First-principles data

With r2SCAN meta-GGA, we obtain for Cu3TaSe3S (R3m) an effective mass of electrons of 1.10 m0.
Calculations on BaLaBiCl8 (C2) with AM05 (remark: doubtful) yield an effective mass of electrons of 1.07 m0.
With vdW-DF-C09, we obtain for a two-dimensional structure of BP (P6_3/mmc) (2 layers) an effective mass of electrons of 0.05 m0.
With DFT (PBEsol), we obtain for InGa5Al2As8 (Pm) an effective mass of electrons of 0.04 m0.
Calculations on Bi2S2ICl (Pmn2_1) with PBE+D3(BJ) yield an effective mass of electrons of 0.38 m0.
With DFT (PBEsol), we obtain for a two-dimensional structure of ZrSn2Se6 (remark: doubtful: the gap is so narrow that the bands may be inverted) an effective mass of electrons of 0.43 m0.
With DFT (PBE), we obtain for MgZn2Cd3O6 (C2) an effective mass of electrons of 0.08 m0.
With SCAN, we obtain for a sheet of Ga2TeSe (P63mc) (2 layers) (remark: doubtful) an effective mass of electrons of 0.16 m0.
Calculations on a two-dimensional structure of SnPtS2Se2 (Pm) (3 layers) with DFT-LDA (remark: doubtful) yield an effective mass of electrons of 0.92 m0.
Calculations on Al5P4As (I-4) with revTPSS (remark: doubtful) yield an effective mass of electrons of 0.31 m0.
With DFT (PBEsol), we obtain for Cu3AgCl4 (P-43m) an effective mass of electrons of 0.18 m0.
Calculations on a sheet of HfSSe (P3m1) (3 layers) with DFT-LDA yield an effective mass of electrons of 0.36 m0.
Calculations on Al2Cl5F (I4/mmm) with vdW-DF-cx yield an effective mass of electrons of 0.24 m0.
With DFT-LDA, we obtain for Sn3PtSe8 (C2/m) an effective mass of electrons of 0.33 m0.
Calculations on In2Al8P5Sb4As (Cm) with DFT (PBE) yield an effective mass of electrons of 0.14 m0.
With DFT (PBEsol), we obtain for HfSiC2 (P6_3mc) an effective mass of electrons of 0.31 m0.
Calculations on a two-dimensional structure of SnGeSeTe (Pm) (1 layer) with rev-vdW-DF2 yield an effective mass of electrons of 1.38 m0.
Calculations on a two-dimensional structure of WSSe (Imm2) (2 layers) with r2SCAN+rVV10 (remark: doubtful) yield an effective mass of electrons of 0.62 m0.
With revPBE, we obtain for Sc2Zn2AlInO8 (Cm) an effective mass of electrons of 0.30 m0.
Calculations on Cs2Al2S3O (R-3m) with DFT (PBE) yield an effective mass of electrons of 0.32 m0.
Calculations on WMoTe4 (Pmma) with LDA (VWN) (remark: doubtful) yield an effective mass of electrons of 0.47 m0.
Calculations on MgCd2Zn3O6 (Cm) with DFT (PBE) yield an effective mass of electrons of 0.13 m0.
With r2SCAN+D3(BJ), we obtain for SnSSe (P3m1) an effective mass of electrons of 0.33 m0.
With r2SCAN+rVV10, we obtain for Mg2Zn3CdSSe5 (P3m1) an effective mass of electrons of 0.18 m0.